Compound  Case  Method  Isotropic ¹⁴N hyperfine coupling a [MHz]  Axial ¹⁴N hyperfine coupling b (A∥ = a + 2b) [MHz]  Quadrupole coupling eQVzz/h of ¹⁴N [MHz]  Net spin on the atom (in its Voronoi cell) [electrons]
beta-Si3N4  yttrium substitutional on silicon (Y_Si), charge 0, spin 1/2, about Cs symmetry, nucleus: N with 2 Si at 1.73 Å and 1 Y at 2.17 Å, with the most spin  PBEsol on HSE06 geometries  11.1  22.2  2.94  0.459